Simulation summary

Compound, Symmetry, Case, Theory, Result, observed
monoclinic BiSb₃STe₅, "Cm, #8", "neutral vacant Te site (site 3 of 5), 30 atoms/cell", PBE+D3(BJ), calculated E_gap (HOMO-LUMO) 0.182 eV, -
B2 CoFe, Pm-3m, -, DFT-PBE, DOS near EF (about ±0.4 eV) 0.657 states/eV per atom; electron spin polarization in an energy window around EF -54.66 %; maximum local spin moment 2.860 μB, ordered moment = 2.9 μB (for Fe)